Computed values

ThP2S6 (P4_2/m), neutral interstitial oxygen, relative to the pure elements, supercell of 36 atoms
functional: PBEsol
formation energy: -2.13 eV